Crystal & Space group & System & Theory & net spin moment [μ_B/atom] \\
\hline
monoclinic intermetallic FeNi$_{2}$ZnAl$_{2}$ & Pm & - & PBE & 0.1 \\
monoclinic CsVAs$_{2}$Te$_{7}$ (100) surface & C2 & slab thickness = 15.9 Å & PBE & 0.1 \\